Calculated properties

Compound & Symmetry & Method & Field gradient Vzz (Co) [×10²¹ V/m²] & Field gradient's asymmetry (Co) & Quadrupole coupling size (Co) [MHz] & Highest NQR line (Co) [MHz] & Field gradient Vzz (Rh) [×10²¹ V/m²] & Field gradient's asymmetry (Rh) \\
\hline
CoRhS4 & P21/c & r²SCAN & 2.40 & 0.67 & 24.4 & 4.97 & -4.47 & 0.50 \\